Simulation summary

r2SCAN predicts that Sc3RuPt2 [P-3m1] has a wavelength (dip in reflectance) of 480 nm and a reflectance (dip in reflectance) of 36 %.
r2SCAN gives BaRh2Sn2 [I4/mmm] a wavelength (dip in reflectance) of 670 nm and a reflectance (dip in reflectance) of 46 %.
r2SCAN predicts that MgZn2Al6 [C2/m] has a wavelength (dip in reflectance) of 700 nm and a reflectance (dip in reflectance) of 80 %.
r2SCAN gives orthorhombic Al8Zn3Y3 [Immm] a wavelength (dip in reflectance) of 670 nm and a reflectance (dip in reflectance) of 60 %.
r2SCAN gives tetragonal Cu3Y2La [P4/mmm] a wavelength (dip in reflectance) of 490 nm and a reflectance (dip in reflectance) of 39 %.
r2SCAN gives orthorhombic Cu2PdMg8 [Immm] a wavelength (dip in reflectance) of 670 nm and a reflectance (dip in reflectance) of 61 %.
r2SCAN predicts that monoclinic Al8Cu2Co [C2/m] has a wavelength (dip in reflectance) of 550 nm and a reflectance (dip in reflectance) of 64 %.
r2SCAN predicts that hexagonal GaAuNb4C2 [P-6m2] has a wavelength (dip in reflectance) of 550 nm and a reflectance (dip in reflectance) of 47 %.